Calculated properties

a mean-field microkinetic model on r²SCAN+rVV10//rev-vdW-DF2 (worse than guessing on published processes) run on thermal ALD of HfSi on Si-terminated HfSi(210) (axes b < c < a) from HfI4, then SiH4, doses: 10 Pa for 2 s then 100 Pa for 10 s, with 5 s purges (remark: this model missed its lab check; some by-products' volatility is assumed; no growth of HfSi; that may be false, as this functional puts deposition too far uphill) finished: net Hf growth per cycle (400 °C) = 0.00 atoms/nm², net Si growth per cycle (400 °C) = 0.00 atoms/nm²